Computed values

1. amorphous InGaZnO4, Ga atom (with a share of the trapped electrons; neighbours O at 1.96, 2.05 and 2.11 Å; nearest metal Zn at 2.54 Å; 3.35 Å from the defect) at an O vacancy (charge 0; the missing O was bonded to 2 Ga and 1 Zn; nearest metals Ga at 1.1 Å, Zn at 2.1 Å, Ga at 2.8 Å, Ga at 3.0 Å and Ga at 3.2 Å): DFT-r2SCAN (remark: not checked against measurements; a learned potential made the glass; with the core hole its sign may differ) initial-state Ga 1s core-level shift (CLS) from the mean Ga binding energy in the defect-free film 0.19 eV, initial-state ΔBE(Ga 1s) vs. the same atom without the defect 0.26 eV